DFT results

formula, symmetry, theory, undoped Seebeck coefficient with scattering by density of states (300 K) [μV/K], undoped Seebeck coefficient with scattering by density of states (600 K) [μV/K], undoped Seebeck coefficient with scattering by density of states (900 K) [μV/K]
GeTe, Pnma, HSE06 with spin–orbit coupling, 114, -15, -61